Simulation summary

| compound | system | method | remark | d_min(C–Ru), adsorbate C to surface Ru [Å] | d_min(I–Ru), adsorbate I to surface Ru [Å] | longest C–H bond in the adsorbed species [Å] | carbon–carbon bond length in the adsorbate [Å] | r(C–I) within the adsorbate [Å] |
|---|---|---|---|---|---|---|---|---|
| CH₂CH₂I on Ru(0001) with 4.9 preadsorbed I atoms per nm² | surface cell area 1.02 nm² | rev-vdW-DF2 | an adsorbed state may be short-lived | 2.23 | 2.66 | 1.10 | 1.47 | 2.33 |